DFT results

Within GGA-PBEsol, Rh8FeCo in Cmmm is found to have a magnetic moment per atom of 0.43 μ_B/atom.

Fe4Co(010) in Fmmm (7.9 Å thick) was studied in HSE, where its magnetic moment per atom equals 2.67 μ_B/atom.

Within LDA, BiMnSe3(100) in P21/m (12.0 Å thick) is found to have a magnetic moment per atom of 0.73 μ_B/atom.

Mn2FeGe(110) in F-43m (4.0 Å thick) was studied in GGA-PBEsol, where its magnetic moment per atom equals 2.11 μ_B/atom.

Fe2NiB(100) in Pnma (7.9 Å thick) was studied in GGA-PBEsol, where its magnetic moment per atom equals 1.16 μ_B/atom.

Hf2Zr2VN5(110) in C2/m (11.9 Å thick) was studied in HISS, where its magnetic moment per atom equals 0.23 μ_B/atom.

scheelite-type KRuO4(100) (8.5 Å thick) was studied in GGA-PBEsol, where its magnetic moment per atom equals 0.17 μ_B/atom.

The (100) surface of GdPt2Ge2 in P4/nmm (6.4 Å film) was studied in HSE, where its magnetic moment per atom equals 1.47 μ_B/atom.

The (010) surface of In2MnTeO8 in Cmmm (10.4 Å film) was studied in r2SCAN+rVV10, where its magnetic moment per atom equals 0.25 μ_B/atom.

Within HISS, MnPt2Pd6 in C2/m (remark: not the ground state) is found to have a magnetic moment per atom of 0.85 μ_B/atom.

Within GGA-PBEsol, MnPd4(001) in I4/m (5.9 Å thick) (remark: not the ground state) is found to have a magnetic moment per atom of 0.95 μ_B/atom.

Within HISS, a (100)-cut slab of HfTiV2O8 (around 10 Å in thickness, indices relative to the ordered structure's axes, outermost O exchanged for Se) is found to have a magnetic moment per atom of 0.20 μ_B/atom.